1. melt-quenched amorphous InGaZnO4 (quench rate 3 K/ps), Zn atom (neighbours O at 1.90, 1.94 and 1.98 Å; nearest metal In at 2.93 Å; 2.08 Å from the defect) at an O vacancy (charge +1; the missing O was bonded to 1 Ga and 3 Zn; nearest metals Ga at 1.9 Å, Zn at 2.1 Å, Zn at 2.8 Å, Zn at 3.1 Å and Ga at 3.3 Å): LAK on r²SCAN geometries (remark: a learned potential made the glass; it may ionize in a larger cell; this form is never the stable one in HSE06) s-like net spin within the atom's PAW radius 0.007 electrons, spin-up minus spin-down p occupancy of the atom's PAW sphere 0.009 electrons, d spin density integrated over the atom's PAW sphere 0.009 electrons